First-principles data

Task: estimate the r²SCAN on HSE06 geometries result for a Ta interstitial defect (Ta_{i}) in zinc-blende gallium arsenide (F-43m) (charge +1, spin 1, about C3v symmetry, nucleus: As with 4 Ga at 2.47 to 2.55 Å and 1 Ta at 2.83 Å, 2.83 Å from the atom with the most spin, mean of 3 alike) (remark: the isotropic part lacks core polarization; in a test radical the isotropic part was over 25% off the all-electron value).
Answer: isotropic hyperfine coupling to arsenic-75 10.1 MHz and b(⁷⁵As) (anisotropic hf term, A∥ = a + 2b) 16.9 MHz